We ran GGA-PBEsol on perovskite BaTiO3 with 6 Nd for Ba and 6 Al for Ti in 8 formula units (one quasi-random cell, stress-free) (remark: not checked against measurements) and found that its energy relative to 0.25 perovskite BaTiO3 + 0.75 perovskite NdAlO3 is 149.3 meV per formula unit.